Simulation summary

orthorhombic YCuSe2 [#62]; r²SCAN; hydrogenic acceptor binding energy 49.3 meV; effective Bohr radius of a hydrogenic acceptor 9.6 Å; effective static dielectric constant seen by a point charge 15.2
orthorhombic Sn2SeS [#26]; r2SCAN+rVV10; hydrogenic acceptor binding energy 9.1 meV; effective Bohr radius of a hydrogenic acceptor 26.3 Å; Eb (hydrogenic donor) 4.5 meV; orbit radius of a donor electron in the hydrogenic model 52.2 Å; effective static dielectric constant seen by a point charge 29.8
TeSe [P3121]; r2SCAN+rVV10; hydrogenic acceptor binding energy 13.8 meV; effective Bohr radius of a hydrogenic acceptor 22.8 Å; Eb (hydrogenic donor) 3.7 meV; orbit radius of a donor electron in the hydrogenic model 90.5 Å; effective static dielectric constant seen by a point charge 21.3
monoclinic Bi2Si2O7 [#12]; r²SCAN; hydrogenic acceptor binding energy 86.9 meV; effective Bohr radius of a hydrogenic acceptor 5.2 Å; Eb (hydrogenic donor) 62.8 meV; orbit radius of a donor electron in the hydrogenic model 6.9 Å; effective static dielectric constant seen by a point charge 17.0